With DFT (r2SCAN), we obtain for Ba2In2Sn7 (space group C2/m) an interband ε2 (3 eV) of 15 and an interband ε2 (5 eV) of 4.9.